1. CH3CH2I adsorbed on Ir(111) precovered with 4.8 I per nm², 1.03 nm² cell: optB88-vdW//rev-vdW-DF2 (remark: the same calculation in rev-vdW-DF2 missed its lab check on clean surfaces) ΔE_ads (negative for stable adsorption) -0.68 eV, change in E_ads with respect to the pristine surface (positive = less strongly bound) 0.45 eV
2. a-SiO₂ (4.1 OH/nm²), band of the Si-O stretch of O bonded to Hf and Si (the higher in wavenumber of 2 such; one mode per cell) at the reacting site before the step O-H* + (O)2Hf(C5H5)(NMe2)* → (O)3Hf(C5H5)* + HNMe2 (earlier: HfCp(NMe2)3 binds at O-H and loses NMe2 as HNMe2, then the grafted group loses NMe2 as HNMe2 to another O-H), 1.5 nm² surface cell: r²SCAN+rVV10 (remark: such values missed their lab check in r2SCAN+rVV10; one small patch, and a learned potential made the glass) vibrational frequency in the harmonic approximation 1032 cm⁻¹